First-principles data

| Compound | System | Functional | Remark | Result |
|---|---|---|---|---|
| a shorted capacitor of tetragonal (P4mm) KNbO3 (001) between Pt(001) electrodes | 17 cation planes thick, ending in KO, fcc Pt strained to fit the film, abrupt single-domain model | RPBE on r2SCAN+rVV10 geometries | not checked against measurements; a band edge may be pinned at the Fermi level | out-of-plane electric field in the film (negative if it opposes the polarization) -2.5 MV/cm |
| reaction MoCp(CO)2(NO)* + H* → Mo(CO)2(NO)* + CpH* on Mo(110) | - | RPBE//rev-vdW-DF2 | only an estimate, as no saddle converged | activation barrier from the separately adsorbed reactants 4.09 eV |
| Nb + Cs system (two neutral atoms in free space) | state: lowest found, energy reference: free atoms | scalar-relativistic MP2 | not checked against measurements | interaction energy (1.4 Å apart) 59.35 eV; interaction energy (1.5 Å apart) 39.80 eV; interaction energy (1.6 Å apart) 26.59 eV; interaction energy (1.8 Å apart) 11.48 eV; interaction energy (2.6 Å apart) -0.308 eV |
| gallium arsenide | O-vacancy pair (OAs–VGa), charge 0, spin 1, about Cs symmetry, nucleus: Ga with 4 As at 2.44 to 2.47 Å, 2.44 Å from the atom with the most spin, mean of 2 alike | HSE06 | - | net spin on the atom (in its Voronoi cell) 0.010 electrons; net s spin on the atom (in its PAW sphere) -0.003 electrons; net p spin on the atom (in its PAW sphere) 0.002 electrons; net d spin on the atom (in its PAW sphere) 0.007 electrons |
| gas-phase ion-pair formation e⁻ + SnCl2(OEt) → SnCl2⁻ + OEt⁺ (rearranged) + e⁻ | - | ωB97M-V//ωB97X-D3(BJ) | not checked against measurements | thermochemical threshold energy at 0 K 5.95 eV |
| the 180° domain wall on (10-10) in wurtzite Al0.833Mg0.083Si0.083N | the zigzag inversion boundary IDB*, one random arrangement of 216 sites | LDA on r2SCAN+rVV10 geometries | not checked against measurements | wall energy 271 mJ/m²; mean barrier for the wall to move one step, held flat 507 mJ/m² |
| adsorbed CO$_2$ on the Si-terminated (011) facet of PtSi (axes chosen so that b < a < c) | - | rev-vdW-DF2 | this method missed its lab check | adsorption energy (negative if bound) -0.49 eV; formation energy (against H2O(g), CH4(g) and H2(g)) 1.49 eV |
| amorphous SiO$_2$ with a surface OH density of 4.1 nm⁻² | reaction O-H* + SiH3(NiPr2) → O-SiH2(NiPr2)* + H2 (first ligand exchange), simulation box cross-sectional area: 1.45 nm2 | RPBE//r2SCAN+rVV10 | not checked against measurements; one patch of a glass that a learned potential made | adsorption energy before reaction (negative if bound) 0.11 eV; reaction energy (from the separated reactants to the separated products) -0.65 eV; reaction energy (from the separated reactants to the separated products, at the best site found) -0.47 eV; reaction energy (from the separated reactants to the adsorbed products, before desorption) -0.32 eV |
| gas-phase reaction BiH2(OiPr) → BiH2 + OiPr | - | a collision-limit estimate on ωB97M(2)//PBE0-D3(BJ) | not checked against measurements | log10 of an upper bound on the high-pressure rate constant in s⁻¹ (200 °C) -8.2; log10 of an upper bound on the high-pressure rate constant in s⁻¹ (300 °C) -3.6; log10 of an upper bound on the high-pressure rate constant in s⁻¹ (400 °C) -0.4 |
| clean Si(001)-2×1, with one Sb atom in the nearest like top site that isn't bonded to the site | reaction GeH4(g) → GeH3* + H* (dissociative adsorption) at the two atoms of one dimer (bare Si and bare Si), 2.36 nm² cell | HSE06-D3(BJ)//r2SCAN+rVV10 | not checked against measurements | adsorption energy before reaction (negative if bound) -0.51 eV; reaction energy (from the separated reactants to the product) -2.53 eV |
| InGaZnO$_4$ with an amorphous structure | O atom (bonded to 3 In and 1 Ga; to 2 In and 1 Ga without the defect; 2.62 Å from the defect) at an O vacancy holding two H (charge +2; as one H on metal and a hydroxyl; the missing O was bonded to 3 In and 1 Zn; nearest metals In at 2.0 Å, In at 2.3 Å, In at 2.4 Å, Zn at 2.4 Å and Zn at 3.0 Å) | LAK on r2SCAN geometries | such values missed their lab check; a learned potential made the glass | quadrupole coupling C_Q of ¹⁷O 2.31 MHz |
| the gas-phase dissociative electron attachment e⁻ + SiClBr3 → SiBr3⁻ + Cl | - | CCSD(T)//ωB97X-D3(BJ) | not checked against measurements | thermochemical threshold energy at 0 K 1.37 eV |
| gas-phase dissociation InHEt → InEt + H | - | r2SCAN-D4//ωB97X-D3(BJ) | not checked against measurements | bond dissociation energy at 0 K 1.58 eV |
| the transition state in the aqueous cleavage of the Ge-O bond of Ge(GeH3)3-OH (a cluster model of germanium) by HF | 3 further explicit waters, etchant at 1 mol/L, direct path with no adduct; at this point: Ge-F forms, Ge-O breaks and 4 H transfers | ωB97M-V/SMD//B3LYP-D4 | - | Ge-O Wiberg bond order (bond to the leaving group) 0.52; intrinsic atomic orbital charge on the central Ge 0.46 e; intrinsic atomic orbital charge on the leaving O -0.87 e; Ge-F Wiberg bond order (forming bond) 0.20 |
| clean Si(001)-2×1 | gain peak (mostly the antisymmetric Si-H stretch of SiH3 bonded to Si) in the infrared difference spectrum (after less before, reacting groups only, field normal to the surface, 20 cm-1 line width) of the step SiH4(g) → SiH3* + H* (at the two atoms of one dimer (bare Si and bare Si)), 2.4 nm² cell | r2SCAN+rVV10 | not checked against measurements; this method's intensities are noisy on Si and Ge, and weak ones by twofold or more; the product may have lower forms | infrared intensity gained (per cell, as that of one line of the same height) 15 km/mol |
| POF$_2$⁻ formation by electron attachment to gas-phase POF$_3$ with loss of a neutral fluorine atom | - | PBE0-D3(BJ)//ωB97X-D3(BJ) | not checked against measurements | thermochemical threshold energy at 0 K 2.73 eV |
| single Cl-for-Al substitution 2.2 Å under the mixed Al–Ir termination of IrAl(110) | - | BEEF-vdW on rescaled rev-vdW-DF2 geometries | the same calculation in rev-vdW-DF2 missed its lab check on pure metals | substitution energy (Cl taken from gaseous HCl minus ½ H2, Al returned to solid Al) 6.33 eV; segregation energy (from the like site 4.4 Å deep, negative if this site is favored) -0.93 eV |
| amorphous In-Ga-Zn oxide (In:Ga:Zn = 2:1:1) | Ga atom (with a share of the trapped electrons; neighbours O at 1.89, 2.01 and 2.06 Å; nearest metal Ga at 2.63 Å; 1.43 Å from the defect) at an O vacancy (charge 0; the missing O was bonded to 2 Ga and 1 Zn; nearest metals Ga at 1.4 Å, Ga at 1.5 Å, Zn at 2.1 Å, Ga at 2.8 Å and Ga at 3.7 Å) | r2SCAN ΔSCF | not checked against measurements; a learned potential made the glass | core-level Ga 2p binding-energy shift (relative to its element's mean in the defect-free film) -0.07 eV |
| the gas-phase protolysis Ru(CH3)Cp(CO)2 + CH3OH → Ru(CH3O)Cp(CO)2 + CH4 | - | transition-state theory with Eckart tunneling on ωB97M-V//ωB97X-D3(BJ) | this method missed its lab check on rates | log10 of the reaction probability per collision (100 °C, high-pressure limit) -34.2; log10 of the reaction probability per collision (200 °C, high-pressure limit) -28.1; log10 of the reaction probability per collision (300 °C, high-pressure limit) -24.1; log10 of the reaction probability per collision (400 °C, high-pressure limit) -21.2 |
| bare W(110) | reaction WCl5 → WCl4* + Cl* at a full inhibitor layer of bis(dimethylamino)dimethylsilane (bound by SiMe2(NMe2)2 → SiC4H12N* + C2H6N*; 1.3 per nm²), less one molecule per cell,, 1.48 nm² cell, gas at 10 Pa | transition-state theory on rev-vdW-DF2//r2SCAN+rVV10 | not checked against measurements; from a constrained structure, not a true saddle; other bonds change too; with estimated vibrations | log10 of the reverse rate constant in s⁻¹ (400 °C) 5.4 |
| Si(110)/SiO$_2$ interface | Si dangling bond (backed by three Si, a centre of the Pb family) near the interface, 0.7 Å into the Si from interface 2, total charge 0, reaction: Si• + H2 → Si-H + H | r2SCAN | one path at one site in one model; the released atom ends up bonded, not free; the same calculation in HSE06 missed its lab check | energy of the initial state relative to the neutral dangling bond alone and H2 in the gas 0.48 eV; energy of the transition state relative to the neutral dangling bond alone and H2 in the gas 1.47 eV; energy of the final state relative to the neutral dangling bond alone and H2 in the gas 0.82 eV; reaction energy from separated reactants to separated products 1.29 eV |
| polar dissociation of an isolated SiCl$_3$(NH$_3$) molecule to SiCl$_2$(NH$_3$)⁺ and Cl⁻ by electron impact | - | CCSD(T)//ωB97X-D3(BJ) | not checked against measurements | thermochemical threshold energy at 0 K 6.47 eV |
| fluorinated α-Al$_2$O$_3$(0001) with 15.3×10¹⁴ F/cm² | top Al atom (originally bonded to 3 O and 3 F) carrying 2 H (the surface has 2 F fewer), periodic surface cell, 1.37 nm² in area | r2SCAN+rVV10 | - | Bader charge of the Al atom 2.54 e; total Bader charge of the ligands -1.57 e; outward displacement of the Al atom 0.02 Å; length of the Al atom's shortest bond to the surface 1.77 Å; number of the Al atom's remaining bonds to the surface 4 |
| amorphous multicomponent oxide with In, Ga and Zn cations in a mole ratio of 1:2:1 | O atom (neighbours Ga at 1.87 Å (which has 4 O), In at 2.05 Å (4 O), In at 2.22 Å (6 O); 2.31 Å from the defect) at an O vacancy holding one H (charge +1; as H on metal; the missing O was bonded to 3 In and 1 Ga; nearest metals In at 1.9 Å, In at 2.5 Å, In at 2.6 Å, Ga at 2.7 Å and Zn at 3.0 Å) | HSE06 ΔSCF on r2SCAN geometries | not checked against measurements; a learned potential made the glass; includes a lasting rearrangement of the glass; without the cell's charged background, about 0.2 eV higher per unit of positive charge | core-level O 1s binding-energy shift (relative to its element's mean in the defect-free film) 0.24 eV |